Computed values

C<sub>13</sub>H<sub>9</sub>BCl<sub>3</sub>N [P-1, #2] by r²SCAN+rVV10 → single-crystal elastic constant C44 4.4 GPa, single-crystal elastic constant C55 5.5 GPa, single-crystal elastic constant C66 4.8 GPa, single-crystal elastic constant C14 -1.2 GPa, single-crystal elastic constant C15 -2.5 GPa, single-crystal elastic constant C16 4.1 GPa
PuIn<sub>2</sub>FeO<sub>8</sub> [Cmmm, #65] by r²SCAN+U → nearest-neighbour bond length d(Fe–O) 1.92 angstrom, nearest-neighbour bond length d(Pu–O) 2.00 angstrom, nearest-neighbour bond length d(In–O) 2.10 angstrom
CuRh<sub>4</sub>Sc<sub>5</sub> [P4/mmm, #123] by r²SCAN → density of states at the Fermi level 0.36 per eV per atom
YPd2Ga3 [P6/mmm] by r²SCAN → number of electrons in occupied 4p states per Ga atom 2.3, centroid of the occupied Ga 4p PDOS (E<sub>F</sub> = 0) -3.62 eV
Au<sub>2</sub>PtPd<sub>2</sub> [C2/m, #12] by r²SCAN → mean Bader basin volume V<sub>Bader</sub> of Pd 14.9 Å³, mean Bader basin volume V<sub>Bader</sub> of Pt 17.2 Å³, mean Bader basin volume V<sub>Bader</sub> of Au 16.9 Å³
SnPdPu [P6<sub>3</sub>/mmc, #194] by r²SCAN → absolute value of the spin moment μ<sub>S</sub> at the Pu site (SOC included) 4.86 μB
WCrBiO<sub>6</sub> [P4<sub>2</sub>nm, #102] by HSE06 → calculated smallest direct gap 3.03 eV, calculated band-gap energy (incl. SOC) 2.71 eV
PaCdNa<sub>2</sub>Se<sub>4</sub> [P2/m, #10] by r²SCAN+rVV10 shifted to the HSE06 gap → refractive index n (λ → ∞) 2.34, high-frequency dielectric constant 5.48, n(589 nm) 2.48, Δn(λ → ∞) 0.140, birefringence (λ = 589 nm) 0.192, direct absorption edge (α = 1 μm⁻¹) 2.25 eV
BaYFe2O5 [Pmma, No. 51] by r²SCAN+U → number of electrons in occupied 5p states per Ba atom 5.9, Ba 5p-band center vs. VBM (occupied states) -12.65 eV, number of electrons in occupied 4d states per Y atom 1.2, Y 4d-band center vs. VBM (occupied states) -4.28 eV, number of electrons in occupied 3d states per Fe atom 6.0, Fe 3d-band center vs. VBM (occupied states) -4.84 eV
RhNbTiHf [P4mm, #99] by r²SCAN → mean Bader basin volume V<sub>Bader</sub> of Hf 15.0 Å³, mean Bader basin volume V<sub>Bader</sub> of Ti 11.3 Å³, mean Bader basin volume V<sub>Bader</sub> of Nb 21.1 Å³, mean Bader basin volume V<sub>Bader</sub> of Rh 21.6 Å³
Al<sub>9</sub>Co<sub>2</sub>Ba [P6/mmm, #191] by r²SCAN → unscreened Drude ħω_p 3.14 eV, minimum principal-axis bare plasma energy ħω_p,min 2.71 eV, lowest plasmon frequency 13.55 eV, solar absorptance α<sub>s</sub> (opaque) 45 %, T<sub>vis</sub> of a 10 nm film 16 %, spectral width of the hyperbolic regime 0.06 eV
Rb2PbCl6 [Fm-3m] by r²SCAN+rVV10 → modulus of elasticity in shear 9.2 GPa, elastic modulus (E) 23.6 GPa, negative ratio of transverse to axial strain 0.28, ρ<sub>calc</sub> 3.77 g/cm3, bulk modulus (K) 18.0 GPa, A<sub>U</sub> 0.58
FeNb<sub>6</sub>As<sub>2</sub> [P-62m, #189] by r²SCAN → mean Bader basin volume V<sub>Bader</sub> of Nb 15.7 Å³, mean Bader basin volume V<sub>Bader</sub> of Fe 15.2 Å³, mean Bader basin volume V<sub>Bader</sub> of As 19.9 Å³
Pd<sub>9</sub>MgSb<sub>2</sub> [P4/mmm, #123] by r²SCAN → unscreened Drude ħω_p 2.36 eV, negative of the ratio of the real to the imaginary part of the permittivity at 633 nm 0.14, solar absorptance α<sub>s</sub> (opaque) 36 %, T<sub>vis</sub> of a 10 nm film 15 %, spectral width of the hyperbolic regime 0.00 eV, interband ε<sub>2</sub> averaged over 800–2500 nm 51
Sn<sub>2</sub>In<sub>2</sub>Au<sub>3</sub> [C2/m, #12] by r²SCAN → single-crystal elastic constant C46 15.8 GPa
Fr2Sr2BiSb [P4mm] by r²SCAN+rVV10 → VB1–VB2 splitting 0.00 eV